orthorhombic GaO₆Y₃ (Cmc2₁); r²SCAN; r.m.s. amplitude of vibration of oxygen parallel to the a axis at 298 K 0.079 Å; rms displacement of O along the b axis at 298 K 0.076 Å; rms displacement of O along c at 298 K 0.074 Å
Ba2YAuO6 (Fm-3m), at 600 K; r²SCAN; cubic anharmonicity of the forces at classical thermal amplitudes as a percentage of the harmonic term 20; 4ph percentage of the scattering rate of heat-carrying modes 32; percentage of lattice thermal conductivity from wave-like tunnelling 16
orthorhombic ordered Mg₀.₇₅Cd₀.₂₅O (Pmmm), mobile electrons; HSE06 + SOC; absolute Seebeck coefficient S(T = 300 K) at doping level N = 1e+18 cm⁻³ -345 uV/K; absolute Seebeck coefficient S(T = 300 K) at doping level N = 1e+19 cm⁻³ -161 uV/K; absolute Seebeck coefficient S(T = 300 K) at doping level N = 1e+20 cm⁻³ -45 uV/K
tetragonal niobium phosphide (NbP) (I4₁md); HSE06 + SOC; intrinsic σ/τ along the a axis at 300 K 32 ×10¹⁸ per Ω m s; intrinsic σ/τ along the a axis at 600 K 48 ×10¹⁸ per Ω m s; intrinsic σ/τ along the a axis at 900 K 67 ×10¹⁸ per Ω m s; relaxation-time-normalized electrical conductivity of the undoped crystal parallel to the c axis at 300 K 7.7 ×10¹⁸ per Ω m s; relaxation-time-normalized electrical conductivity of the undoped crystal parallel to the c axis at 600 K 14 ×10¹⁸ per Ω m s; relaxation-time-normalized electrical conductivity of the undoped crystal parallel to the c axis at 900 K 21 ×10¹⁸ per Ω m s
cubic dysprosia (Dy₂O₃) (Ia3̄); r²SCAN (remark: 4f levels left out); hull distance 0.0 meV/atom; crystal density 8.33 g/cc [experimental value: density = 8.15 g/cm³ (bcc)]
Ba3In2O6 (I4/mmm), holes; HSE06 + SOC; (S²σ/τ)_max at T = 300 K 10 ×10¹⁰ W/(m K² s); (S²σ/τ)_max at T = 600 K 23 ×10¹⁰ W/(m K² s); (S²σ/τ)_max at T = 900 K 35 ×10¹⁰ W/(m K² s)
monoclinic AgAlP₂S₆ (C2), hole carriers; HSE06 + SOC; absolute Seebeck coefficient S(T = 900 K) at doping level N = 1e+18 cm⁻³ 738 uV/K; absolute Seebeck coefficient S(T = 900 K) at doping level N = 1e+19 cm⁻³ 540 uV/K; absolute Seebeck coefficient S(T = 900 K) at doping level N = 1e+20 cm⁻³ 345 uV/K; absolute Seebeck coefficient S(T = 900 K) at doping level N = 1e+21 cm⁻³ 162 uV/K
monoclinic Br₂NbS₂ (C2/m), T = 600 K; r2SCAN+rVV10; v_median of heat carriers along the axis of largest κ 2.3 km/s; τ_median of heat carriers along the axis of largest κ 8.0 ps